Formula, Space group, Theory, Energy of mixing from BAs and GaAs in the F-43m structure [meV/atom]
Ga3BAs4, "P-43m, #215", MACE-MPA-0 (machine-learned potential), 115.9